DFT results

baddeleyite-type hafnia, Mg_Hf–N_O complex, charge 0, spin 1/2, on the O site with 3 Hf at a mean 2.08 Å, about C1 symmetry, nucleus: Hf with 6 O at 2.04 to 2.27 Å and 1 N at 2.24 Å, 2.24 Å from the atom with the most spin by DD-PBE0 on HSE06 geometries → net spin within the atom's Voronoi cell -0.003 electrons